Computed values

Nb$_4$VC$_5$ (C2/m, no. 12), S$_\text{C}$ defect (next to 4 Nb and 2 V), 1 of 15 replaced
functional: r2SCAN meta-GGA
substitution energy: -0.03 eV

IrRhCoNi(11$\bar{2}$0) (R3m, no. 160), film 6.6 angstroms in thickness
functional: r2SCAN meta-GGA
remark: doubtful
WF: 4.49 eV

rutile GeO2 (P42/mnm), Cu substituting for Ge, 1 in 8
functional: PBEsol+DMFT
largest lasting magnetic moment of any d shell in the paramagnetic regime: 0.172 μ_B
max. instantaneous d moment: 0.950 μ_B

RbK2P (Fm-3m)
functional: MS1
remark: doubtful
directionally averaged hole effective mass (harmonic mean): 1.249 m_e

AuAgS4 (P2/c), P substituting for S (site 1 of 2), 1 in 16
functional: MVS
calculated HOMO-LUMO gap: 0.000 eV

CoPtNi$_3$ (I4mm, no. 107)
functional: MACE-MPA-0 (machine-learned potential)
lowest optical phonon frequency at Γ (imaginary shown as negative): 89.78 cm^-1

Mo2Ru2CN (Pm), neutral Ru-on-Mo antisite (next to 2 C and 1 N), 36-atom cell
functional: DFT (PBEsol)
remark: doubtful: it relaxed to a cell whose proportions differ from the given one's by over 8%
DOS within ~0.4 eV of E$_F$: 0.641 states/eV per atom

In7AlP8 (Fmm2)
functional: PBEsol+D3(BJ)
remark: doubtful: it includes the strain energy of another functional's geometry
enthalpy of formation: -0.20 eV per atom

CrAlF6 (R-3), Pb substituting for Al, 1 in 4
functional: DFT (PBEsol)
calculated largest energy gap near the Fermi level: 1.251 eV
calculated HOMO-LUMO gap: 0.000 eV

lead(II,IV) oxide (P4$_2$/mbc, no. 135), Cr$_\text{Pb}$ defect (6-fold site), 1 of 12 replaced
functional: r2SCAN meta-GGA
lattice parameter a: 8.802 angstrom
unit cell dimension c: 6.478 angstrom
mean dopant-site bond length (CN = 6): 1.950 angstrom
change in cell volume per atom: -4.498 %

Ti3HfCN3 (Amm2), neutral C vacancy, 32-atom cell
functional: r2SCAN meta-GGA
average outward displacement of the defect's nearest neighbors: 0.090 angstrom
maximum host-atom displacement Δr$_{max}$: 0.160 angstrom

Co$_4$RhNiAl$_6$ (Imm2, no. 44)
functional: DFT (PBEsol)
average distance between Co and its 8 nearest neighbours: 2.471 angstrom

Cd2HgZnSe4 (Amm2)
functional: HSE06 hybrid DFT
calculated largest energy gap near the Fermi level: 1.060 eV
calculated HOMO-LUMO gap: 1.060 eV

Nb3Ti5C8 (R3m)
functional: r2SCAN meta-GGA
DOS within ~0.4 eV of E$_F$: 0.253 states/eV per atom

Mo2S2SeTe (Cm), sheet, 1 layer
functional: rev-vdW-DF2
enthalpy of formation: -0.67 eV per atom

La$_3$Sc$_2$Ge$_3$ (P6$_3$/mcm, no. 193), Lu$_\text{Sc}$ defect, 1 of 8 replaced
functional: MS-B86bl
remark: doubtful: it includes the strain energy of another functional's geometry
substitution energy: 0.05 eV

NiCuAl$_2$(11$\bar{2}$0) (R3m, no. 160), film 4.1 angstroms in thickness
functional: r²SCAN+rVV10
surface energy γ: 1.68 J/m²

SrRhGa (P4/nmm)
functional: DFT-LDA
remark: doubtful: it includes the strain energy of another functional's geometry
enthalpy of formation: -0.66 eV per atom

ordered Hf$_{0.75}$Zr$_{0.25}$S$_2$ (Cm, no. 8)
functional: HSE06+D3(BJ)
remark: doubtful: it includes the strain energy of another functional's geometry
formation energy referenced to the P63mc phases of ZrS$_2$ and HfS$_2$: 0.609 meV/atom

RhPd$_5$(110) (P4/mmm, no. 123), film 7.7 angstroms in thickness
functional: r2SCAN meta-GGA
calculated E$_{gap}$: 0.00 eV

Sm$_2$CN$_2$O$_2$, (11$\bar{2}$0)-oriented slab, roughly 10 Å in thickness, outermost Sm sites occupied by Y
functional: DFT (PBEsol)
average nearest-neighbor distance: 1.777 angstrom
distance between the outermost atomic planes: 7.524 angstrom
distance from a substituted site to the nearest host atom in the film: 2.126 angstrom

AgCuAl$_3$ (I4mm, no. 107)
functional: EAM (force field)
remark: without LO-TO splitting
maximum zone-center phonon frequency (no LO-TO splitting): 273 cm^-1

BaSrZrTiO$_6$ (F$\bar{4}$3m, no. 216)
functional: DFT (PBEsol)
enthalpy of formation: -3.33 eV per atom

ordered In$_{0.25}$Ga$_{0.75}$(100) (I4/mmm, no. 139), film 10.2 angstroms in thickness
functional: v2-sregTM
WF: 4.20 eV